MgO in Fm-3m, Pb on Mg's site, charge 0 | r2SCAN (remark: such values missed their lab check, which had only other elements; the frozen core may make Mg's shifts 10 to 20% too large) | initial-state Mg 2p binding-energy shift from the perfect crystal (mean over 9 atoms 3.0 Å from the defect's centre) 0.17 eV | initial-state Mg 2p binding-energy shift from the perfect crystal (mean over 6 atoms 4.3 Å from the defect's centre) -0.29 eV